Calculated properties

[HSE06 on r2SCAN geometries] hydroxylated monoclinic HfO2(-111), with 2.3 terminal OH, 2.3 bridging OH and 2.3 H2O per nm², recoil ejection of OH from the surface, recoil group: whole OH, direction: outward normal, surface attachment: 1 O-Hf bond, depth of group's O below highest atom: 0.56 Å, cell: 1.31 nm², temperature: 0 K (remark: not checked against measurements): frozen-atom removal energy (to take neutral OH far away with every atom frozen) = 5.93 eV
[PBEsol on r2SCAN geometries] initially bare Si(100), with buckled dimers (p(2×2)), then modified (added Cl: 8.5 per nm²), recoil ejection of Cl from the surface, kick along the outward normal to the Cl atom, which has 1 Cl-Si bond to the surface and is outermost, 1.18 nm² cell at 0 K (remark: the same calculation in r2SCAN missed its lab check on differences between elements' cohesive energies): frozen-atom removal energy (to take neutral Cl far away with every atom frozen) = 4.62 eV